Computed values

ordered Sn₀.₁₂₅Si₀.₈₇₅C (space group Cm) (under 9 GPa) was studied in mBJ, where its computed smallest direct gap equals 2.372 eV. Within DFT-PBEsol, Fe₅Pd (space group P-3m1) is found to have a density of states within about 0.2 eV of the Fermi level of 1.056 states/eV per atom, a spin polarisation near the Fermi level of -57.49 % and a largest spin moment on one atom of 2.781 μB. Ru3Co (space group Pmm2) (on the lattice of Ru3Rh) was studied in DFT (r2SCAN), where its net moment equals 0.32 μB per atom. SnBeSe₂ (space group R-3m) was studied in PET-OMat-S (machine-learned potential), where its lowest optical phonon at the zone centre (negative if imaginary) equals -123.1 cm⁻¹.